First-principles data

We ran transition-state theory on CCSD(T)//PBE0-D3(BJ) on the gas-phase reaction Zn(OEt)2 + H2O → Zn(OH)(OEt) + EtOH (remark: not checked against measurements; the saddle lies below the separated products; the reactants first form a complex; the barrier from the reactants' complex may be much higher) and found that its log10 of the reaction frequency per molecule (s⁻¹) in 100 Pa of co-reactant at 200 °C is 5.0, its log10 of the reaction frequency per molecule (s⁻¹) in 100 Pa of co-reactant at 300 °C is 4.5 and its log10 of the reaction frequency per molecule (s⁻¹) in 100 Pa of co-reactant at 400 °C is 4.2.

When the gas-phase reaction Mo(acac)3 + NH3 → Mo(NH2)(acac)2 + Hacac (acac: acetylacetonato) is calculated with transition-state theory on ωB97M(2)//PBE0-D3(BJ) (remark: not checked against measurements; the saddle lies below the separated products; the barrier from the reactants' complex may be much higher), the log10 of the reaction frequency per molecule (s⁻¹) in 100 Pa of co-reactant at 200 °C is -12.2, the log10 of the reaction frequency per molecule (s⁻¹) in 100 Pa of co-reactant at 300 °C is -9.6 and the log10 of the reaction frequency per molecule (s⁻¹) in 100 Pa of co-reactant at 400 °C is -7.7.

We ran transition-state theory on PBE0-D3(BJ) on the gas-phase reaction Si(OH)(OtBu)3 + NH3 → Si(NH2)(OH)(OtBu)2 + tBuOH (remark: not checked against measurements; the barrier from the reactants' complex may be much higher) and found that its log10 of the reaction frequency per molecule (s⁻¹) in 100 Pa of co-reactant at 200 °C is -11.8, its log10 of the reaction frequency per molecule (s⁻¹) in 100 Pa of co-reactant at 300 °C is -9.5 and its log10 of the reaction frequency per molecule (s⁻¹) in 100 Pa of co-reactant at 400 °C is -7.8.

When the gas-phase reaction Ta(OMe)5 + H2S → Ta(OMe)4(SH) + MeOH is calculated with transition-state theory on ωB97M-V//PBE0-D3(BJ) (remark: not checked against measurements; the saddle lies below the separated products; the barrier from the reactants' complex may be much higher), the log10 of the reaction frequency per molecule (s⁻¹) in 100 Pa of co-reactant at 200 °C is 0.6, the log10 of the reaction frequency per molecule (s⁻¹) in 100 Pa of co-reactant at 300 °C is 0.8 and the log10 of the reaction frequency per molecule (s⁻¹) in 100 Pa of co-reactant at 400 °C is 1.0.

When the gas-phase reaction Mo(OMe)6 + NH3 → Mo(NH2)(OMe)5 + MeOH is calculated with transition-state theory on r2SCAN-D4//PBE0-D3(BJ) (remark: not checked against measurements; the barrier from the reactants' complex may be much higher), the log10 of the reaction frequency per molecule (s⁻¹) in 100 Pa of co-reactant at 200 °C is -7.6, the log10 of the reaction frequency per molecule (s⁻¹) in 100 Pa of co-reactant at 300 °C is -6.0 and the log10 of the reaction frequency per molecule (s⁻¹) in 100 Pa of co-reactant at 400 °C is -4.8.

We ran transition-state theory on CCSD(T)//ωB97M-V on the gas-phase reaction Se(NEt2)2 + NH3 → Se(NH2)(NEt2) + HNEt2 (remark: not checked against measurements; the barrier from the reactants' complex may be much higher) and found that its log10 of the reaction frequency per molecule (s⁻¹) in 100 Pa of co-reactant at 200 °C is -13.4, its log10 of the reaction frequency per molecule (s⁻¹) in 100 Pa of co-reactant at 300 °C is -10.8 and its log10 of the reaction frequency per molecule (s⁻¹) in 100 Pa of co-reactant at 400 °C is -8.9.

When the gas-phase reaction SeI2 + H2O → SeI(OH) + HI is calculated with transition-state theory on ωB97M(2)//PBE0-D3(BJ) (remark: not checked against measurements; the barrier from the reactants' complex may be much higher), the log10 of the reaction frequency per molecule (s⁻¹) in 100 Pa of co-reactant at 200 °C is -11.6, the log10 of the reaction frequency per molecule (s⁻¹) in 100 Pa of co-reactant at 300 °C is -9.2 and the log10 of the reaction frequency per molecule (s⁻¹) in 100 Pa of co-reactant at 400 °C is -7.4.

We ran transition-state theory on r2SCAN-D4//PBE0-D3(BJ) on the gas-phase reaction SiH2(NHtBu)2 + NH3 → SiH(NH2)(NHtBu)2 + H2 (remark: not checked against measurements; the barrier from the reactants' complex may be much higher) and found that its log10 of the reaction frequency per molecule (s⁻¹) in 100 Pa of co-reactant at 200 °C is -11.9, its log10 of the reaction frequency per molecule (s⁻¹) in 100 Pa of co-reactant at 300 °C is -9.6 and its log10 of the reaction frequency per molecule (s⁻¹) in 100 Pa of co-reactant at 400 °C is -7.9.

We ran transition-state theory on PBE0-D3(BJ) on the gas-phase reaction HfH4 + H2S → HfH3(SH) + H2 (remark: not checked against measurements; the reactants first form a complex; the barrier from the reactants' complex may be much higher; at the collision or kT/h limit) and found that its log10 of the reaction frequency per molecule (s⁻¹) in 100 Pa of co-reactant at 200 °C is 6.9, its log10 of the reaction frequency per molecule (s⁻¹) in 100 Pa of co-reactant at 300 °C is 6.8 and its log10 of the reaction frequency per molecule (s⁻¹) in 100 Pa of co-reactant at 400 °C is 6.8.

When the gas-phase reaction PMe3 + H2O → PMe2(OH) + CH4 is calculated with transition-state theory on ωB97M(2)//PBE0-D3(BJ) (remark: not checked against measurements; the barrier from the reactants' complex may be much higher), the log10 of the reaction frequency per molecule (s⁻¹) in 100 Pa of co-reactant at 200 °C is -30.4, the log10 of the reaction frequency per molecule (s⁻¹) in 100 Pa of co-reactant at 300 °C is -24.6 and the log10 of the reaction frequency per molecule (s⁻¹) in 100 Pa of co-reactant at 400 °C is -20.4.

When the gas-phase reaction La(OtBu)3 + NH3 → La(NH2)(OtBu)2 + tBuOH is calculated with transition-state theory on ωB97M-V//PBE0-D3(BJ) (remark: not checked against measurements; the saddle lies below the separated products; the reactants first form a complex; the barrier from the reactants' complex may be much higher), the log10 of the reaction frequency per molecule (s⁻¹) in 100 Pa of co-reactant at 200 °C is -0.4, the log10 of the reaction frequency per molecule (s⁻¹) in 100 Pa of co-reactant at 300 °C is 1.4 and the log10 of the reaction frequency per molecule (s⁻¹) in 100 Pa of co-reactant at 400 °C is 2.7.

When the gas-phase reaction SeF2 + NH3 → SeF(NH2) + HF is calculated with transition-state theory on r2SCAN-D4//PBE0-D3(BJ) (remark: not checked against measurements; the barrier from the reactants' complex may be much higher), the log10 of the reaction frequency per molecule (s⁻¹) in 100 Pa of co-reactant at 200 °C is -5.7, the log10 of the reaction frequency per molecule (s⁻¹) in 100 Pa of co-reactant at 300 °C is -4.3 and the log10 of the reaction frequency per molecule (s⁻¹) in 100 Pa of co-reactant at 400 °C is -3.3.

We ran transition-state theory on CCSD(T)//PBE0-D3(BJ) on the gas-phase reaction SiH3Me + H2O → SiH2Me(OH) + H2 (remark: not checked against measurements; the barrier from the reactants' complex may be much higher) and found that its log10 of the reaction frequency per molecule (s⁻¹) in 100 Pa of co-reactant at 200 °C is -14.6, its log10 of the reaction frequency per molecule (s⁻¹) in 100 Pa of co-reactant at 300 °C is -11.5 and its log10 of the reaction frequency per molecule (s⁻¹) in 100 Pa of co-reactant at 400 °C is -9.3.

When the gas-phase reaction Ir(acac)(cod) + H2 → IrH(cod) + Hacac (acac: acetylacetonato, cod: 1,5-cyclooctadiene) is calculated with transition-state theory on ωB97M-V (remark: not checked against measurements; the saddle lies below the separated products; oxidative addition wasn't searched), the log10 of the reaction frequency per molecule (s⁻¹) in 100 Pa of co-reactant at 200 °C is -9.6, the log10 of the reaction frequency per molecule (s⁻¹) in 100 Pa of co-reactant at 300 °C is -5.9 and the log10 of the reaction frequency per molecule (s⁻¹) in 100 Pa of co-reactant at 400 °C is -4.3.

We ran transition-state theory on r2SCAN-D4//PBE0-D3(BJ) on the gas-phase reaction Zr(NEt2)4 + NH3 → Zr(NH2)(NEt2)3 + HNEt2 (remark: not checked against measurements; the barrier from the reactants' complex may be much higher) and found that its log10 of the reaction frequency per molecule (s⁻¹) in 100 Pa of co-reactant at 200 °C is -0.8, its log10 of the reaction frequency per molecule (s⁻¹) in 100 Pa of co-reactant at 300 °C is -0.4 and its log10 of the reaction frequency per molecule (s⁻¹) in 100 Pa of co-reactant at 400 °C is 0.0.

We ran transition-state theory on ωB97M-V//PBE0-D3(BJ) on the gas-phase reaction Si(OEt)4 + NH3 → Si(NH2)(OEt)3 + EtOH (remark: not checked against measurements; the barrier from the reactants' complex may be much higher) and found that its log10 of the reaction frequency per molecule (s⁻¹) in 100 Pa of co-reactant at 200 °C is -11.3, its log10 of the reaction frequency per molecule (s⁻¹) in 100 Pa of co-reactant at 300 °C is -9.0 and its log10 of the reaction frequency per molecule (s⁻¹) in 100 Pa of co-reactant at 400 °C is -7.3.